DFT results

Within ωB97X-D3(BJ), gaseous Mn(SiH3)(CO)4 (name: tetracarbonyl(silyl)manganese) is found to have a largest C-Mn-Si angle of 175 degrees.